Simulation summary

[r2SCAN+rVV10] tetragonal Ga2CaTe4 [I-4, no. 82]: stiffness matrix element C16 = 0.6 GPa
[r2SCAN] orthorhombic PtRuFeTa [Pmmm, no. 47]: stiffness matrix element C11 = 398 GPa, stiffness matrix element C12 = 220 GPa, stiffness matrix element C13 = 189 GPa, stiffness matrix element C22 = 336 GPa, stiffness matrix element C23 = 181 GPa, stiffness matrix element C33 = 346 GPa
[r2SCAN] trigonal Al2Ga2CaBa [P-3m1, no. 164]: stiffness matrix element C11 = 110 GPa, stiffness matrix element C12 = 25.8 GPa, stiffness matrix element C13 = 24.4 GPa, stiffness matrix element C33 = 49.2 GPa, stiffness matrix element C44 = 28.9 GPa, stiffness matrix element C14 = -1.6 GPa
[r2SCAN] AgZnSb [Aem2]: stiffness matrix element C44 = 19.6 GPa, stiffness matrix element C55 = 4.7 GPa, stiffness matrix element C66 = 41.5 GPa